Computed values

bilayer of boron phosphide on MoSSe (Se-Mo-S from the bottom) sliding from AbA Bc to AbA Ca stacking, stacking sequence read from the bottom up, capital letters denote anions, lattice-matched by strain | LDA (remark: not checked against measurements; only one of the two stackings is stable, so it can't switch) | change in the electrostatic potential step (top vacuum minus bottom vacuum): -7.0 mV | switchable 2D polarisation (half the magnitude of the change in vertical dipole per unit area): 0.031 pC/m
pristine Ta(110), surface Ta atom (bonded to H and 10 Ta, and to C and Si of the adsorbate; 0.2 Å above the adsorbate-free surface's top heavy atom) beside the adsorbed product of the step SiHMe3 → SiMe3* + H*, adsorbed at a surface density of 0.81 × 10¹⁴ per cm² | PBEsol ΔSCF on r2SCAN+rVV10 geometries (remark: its lab check passed, but had no case like this; the product may have lower forms) | Ta 4f7/2 BE (vs. EF, one-point calibration to experiment): 22.08 eV | ΔBE(Ta 4f7/2) vs. the substrate peak: 0.52 eV
V-substituted 2H-WS2 (P63/mmc, 3.12% of W replaced, N_V = 5.7×10²⁰ cm⁻³), periodically doped bulk layered solid, neutral dopants, cell held at the pristine r2SCAN+rVV10 size and shape, no spin-orbit interaction | TASK on r2SCAN+rVV10 geometries (remark: not checked against measurements) | dopant scattering strength for holes 0.52 eV from the band edge at scattering vector 0.57 Å⁻¹, as rms matrix element times cell volume: 100 eV Å³
c-elemental silicon, Se–Ga defect pair (Se_Si–Ga_Si), charge 0, spin 1/2, about C3v symmetry, nucleus: Se with 3 Si at 2.49 Å and 1 Ga at 2.63 Å, part of the defect, 2.49 Å from the atom with the most spin | DD-PBE0 on HSE06 geometries (remark: probably depends on the cell's size) | net spin within the atom's Voronoi cell: 0.038 electrons
2H-tungsten(IV) sulfide, H–Mo defect pair (H_i–Mo_W), 2H polytype, at the measured lattice, charge 0, Cs symmetry, local vibrational mode: the 3rd highest of 4, a bend or wag of H across its bond to S | HSE06 | harmonic vibrational frequency: 617 1/cm
4H-carborundum (P63mc, #186), Ti–F defect pair (Ti_Si–F_C), 4H polytype, charge 0, spin 1/2, on the hexagonal site of Si and the quasi-cubic site of C, about Cs symmetry, nucleus: F with 1 Si at 1.62 Å and 1 Ti at 2.02 Å, part of the defect, 2.02 Å from the atom with the most spin | HSE06 (remark: in a test radical the isotropic part was over 25% off the all-electron value) | a_iso(¹⁹F): 39.1 MHz | anisotropic ¹⁹F hyperfine constant b (A∥ = a + 2b): 64.2 MHz
wurtzite aluminium nitride (P63mc, #186), Sc–S defect pair (Sc_Al–S_N), charge 0, spin 1/2, about Cs symmetry, nucleus: Al with 4 N at 1.84 to 1.91 Å, 3.1 Å from the atom with the most spin, mean of 2 alike | DD-PBE0 on HSE06 geometries (remark: the isotropic part lacks core polarization) | isotropic ²⁷Al HFCC: -0.14 MHz | axial part b of the aluminum-27 hyperfine interaction (A∥ = A_iso + 2b): 2.10 MHz
IrH(CO)4* dissociation into IrH(CO)3* and CO* on Ir(111) with 5.8 preadsorbed NH per nm², periodic surface cell of 1.03 square nanometres | rev-vdW-DF2 (remark: this method missed its lab check on clean surfaces' barriers; the layer rearranges into a higher form than its reference, and a lower one may exist; an earlier saddle may be higher) | transition-state energy referenced to the vapour-phase reactant: -2.61 eV
wurtzite ZnO (P63mc), Ag on Zn's site next to a vacancy of O, charge +2, spin 1/2, about Cs symmetry, nucleus: Zn with 4 O at 1.95 to 2.00 Å, 3.07 Å from the atom with the most spin, mean of 2 alike | HSE06 | ⁶⁷Zn electric quadrupole coupling e²qQ/h: -9.91 MHz | η: 0.55 | net spin within the atom's Voronoi cell: 0.005 electrons | integrated s spin density inside the atomic PAW sphere: -0.001 electrons | d-projected spin magnetization within the atom's PAW sphere: 0.005 electrons
LaCl3 (10-10), reaction La(DME)* + 3 Cl* → La vacancy + LaCl3(DME)(g) (DME = 1,2-dimethoxyethane) at a top La atom (originally bonded to 8 Cl), in-plane supercell area: 1.96 nm2 | r2SCAN+rVV10 (remark: not checked against measurements) | E_des(etch product): 4.37 eV
beta-ZrF4 (-111), ligand transfer F* + Al(CH3)3 → CH3* + AlF(CH3)2, which hands CH3 to a top Zr atom (originally bonded to 6 F), in-plane supercell area: 1.80 nm2 | rev-vdW-DF2//r2SCAN+rVV10 (remark: r2SCAN+rVV10 missed its lab check on barriers; a higher saddle may lie on the way; a lower path may exist; a more strongly bound state lies off this path) | overall barrier including desorption (largest rise from any state to a later one): 1.23 eV
rupture of the Si–O linkage of Si(OH)F2-OSi(OH)3 (a molecular model of SiO2) on attack by HF together with HCl in water, 3 additional explicit water molecules, 1 M preassociated etchant, associative pathway | ωB97M-V/SMD//B3LYP-D4 (remark: this method missed its lab check) | reactant complex (RC) electronic energy relative to infinitely separated reactants: -56.7 kJ/mol | ΔE_elec of TS1 (Si-F formation) vs. separated reactants: -37.5 kJ/mol | relative electronic energy of the first intermediate (adduct, separated reactants = 0): -67.4 kJ/mol | ΔE(TS2, H transfer) relative to separated reactants: -53.5 kJ/mol | electronic energy of the second intermediate (adduct) relative to the isolated reactants: -54.6 kJ/mol | electronic energy of TS3 (Si-O bond cleavage) relative to the separated reactants: -51.8 kJ/mol
AlSb:S (F-43m, N_S = 2.7×10²⁰ cm⁻³, 1.56% of Sb sites), non-SOC calculation, ordered array of charge-neutral dopants, undoped r2SCAN+rVV10 cell parameters | LAK on r2SCAN geometries (remark: not checked against measurements; its carriers are neither clearly free nor bound) | undoped-host L-valley offset EL − Ec: 0.216 eV | CBM-referenced Gamma-valley energy of the dopant-free host: 0.706 eV
reaction Rh(CH2CHCHCH2)(Cp)* + O* → Rh(CH2CHCCH2)(Cp)* + OH* on Rh(111) | harmonic transition-state theory on optB88-vdW//rev-vdW-DF2 (remark: the same calculation in rev-vdW-DF2 missed its lab check on barriers; an adsorbate's ring lies on the surface, and has nearly left its metal) | 200 °C forward rate constant per site at unit coverages, log10(k/s⁻¹): -2.7 | 300 °C forward rate constant per site at unit coverages, log10(k/s⁻¹): -0.1 | 400 °C forward rate constant per site at unit coverages, log10(k/s⁻¹): 1.8
alpha-cristobalite SiO2 (101) surface carrying 4.9 × 10¹⁴ single silanols/cm², gain peak (mostly the O-H stretch of hydrogen-bonded OH bonded to Si; the higher in wavenumber of 2 such) in the infrared difference spectrum (after less before, reacting groups only, field normal to the surface, 20 cm-1 line width) of the step Ge-O-H* + HfCl4 → Ge-O-HfCl3* + HCl (earlier: GeCl4 binds at O-H and loses Cl as HCl, then H2O replaces the grafted group's Cl with OH, releasing HCl (three times)), slab model with a cell area of 1.6 nm² | r2SCAN+rVV10 (remark: not checked against measurements; the product may have lower forms) | infrared intensity per cell of a single line as high as the gain peak: 260 km/mol
otherwise clean GaSb(110) surface, reaction SH* → S* + H* (decomposition of an adsorbed fragment; the group's H moves to a surface Sb atom that is three or more bonds from its site, and its S atom bonds to a surface Sb atom that is bonded to its site) at two bonded surface atoms (Ga-SH and Sb-H), 1.58 nm² simulation cell | RPBE//r2SCAN+rVV10 (remark: r2SCAN+rVV10 missed its lab check on barriers) | E_act: 1.66 eV | activation energy for the back reaction: 0.15 eV
bare Al(111), band of the C-C stretch of CH bonded to two C (mixed with the bend of CH bonded to two C; the highest in wavenumber of 4 such; one mode per cell) at the reacting site after the step RuCp2 → Ru(C5H5)* + C5H5*, 1.1 nm² cell | GGA-PBEsol (remark: not checked against measurements; the product may have lower forms) | IR intensity per cell with the field normal to the surface: 0.0 km/mol
gas-phase DEA pathway from Ru(PF3)5 to the fragment anion PF3⁻ and its neutral counterpart Ru(PF3)4 | ωB97M-V//ωB97X-D3(BJ) (remark: not checked against measurements) | minimum energy thermochemically required for the reaction at 0 K: 2.20 eV
amorphous In-Ga-Zn oxide (In:Ga:Zn = 10:1:1), O atom (neighbours In at 2.09 Å (which has 5 O), In at 2.18 Å (5 O), In at 2.25 Å (5 O), In at 2.35 Å (5 O); 2.8 Å from the defect) at interstitial H (charge -1; as H on metal; nearest metals In at 1.9 Å, In at 2.2 Å, Ga at 2.9 Å, Zn at 2.9 Å and In at 3.1 Å) | r2SCAN ΔSCF (remark: not checked against measurements; a learned potential made the glass; usually not the lowest form at this charge; without the cell's charged background, about 0.2 eV higher per unit of positive charge) | XPS chemical shift ΔEb of the O 1s level relative to its mean in the defect-free film: 0.10 eV
InGaZnO4 (indium gallium zinc oxide) (P2/m, #10), vacancy–Zn defect pair (v_Ga–Zn_Ga), ordered cations, spin moment of 0 μB in the -2 charge state and 1 μB in the -3 charge state, with the -2 state in a metastable geometry | HSE06 (remark: one charge is never the lowest (negative U); may be a broken-symmetry spin state; the pair isn't bound at some charges) | ΔQ (-2/-3): 4.50 amu^½ Å | maximum displacement of any atom between the q = -2 and q = -3 geometries: 0.32 Å
zinc-blende boron nitride, H–Mg defect pair (H_i–Mg_B), charge -2, atom: N with 3 B at 1.46 to 1.52 Å and 1 Mg at 1.85 Å, 1.9 Å from the defect | PBEsol ΔSCF on r2SCAN geometries (remark: such values missed their lab check) | N 1s core-level binding energy shift from the defect-free crystal: -3.07 eV
a-InGaZnO (In:Ga:Zn = 2:3:1), O atom (bonded to 2 In and 1 Ga; to 1 In, 1 Ga and 1 Zn without the defect; 2.71 Å from the defect) at an O vacancy holding one H (charge +1; as H on metal; the missing O was bonded to 3 In; nearest metals In at 2.0 Å, In at 2.1 Å, In at 2.4 Å, Ga at 3.1 Å and Zn at 3.3 Å) | r²SCAN (remark: not checked against measurements; a learned potential made the glass; without the cell's charged background, about 0.2 eV higher per unit of positive charge; with the core hole its sign may differ) | initial-state O 1s core-level binding energy shift relative to the O average in the defect-free film: 0.11 eV | initial-state oxygen 1s core-electron binding energy minus that of the same atom without the defect: 0.24 eV
hydroxylated monoclinic HfO2(-111) with 2.3×10¹⁴ cm⁻² terminal and 2.3×10¹⁴ cm⁻² bridging OH groups, reaction O-H* + O-Zr(NMe2)3* → (O)2Zr(NMe2)2* + HNMe2 (later ligand exchange; following O-H* + Zr(NMe2)4 → O-Zr(NMe2)3* + HNMe2; the grafted Zr is bonded to two O of the surface), 1.31 nm² simulation cell | ωB97M-V//r2SCAN+rVV10 (remark: not checked against measurements) | reaction energy to the separated products at the best site found: 1.14 eV
hydroxylated α-Al2O3(0001) surface with 5.1 terminal and 5.1 bridging OH groups per nm², C atom (bonded to H, N and C; one of 2 alike) of intact adsorbed pyridine, adsorbed at a surface density of 0.73 × 10¹⁴ per cm² | r2SCAN ΔSCF on r2SCAN+rVV10 geometries (remark: a bond of the surface opens) | EB(C 1s) (adsorbate-free surface E_vac = 0, calibrated to one experimental line): 292.11 eV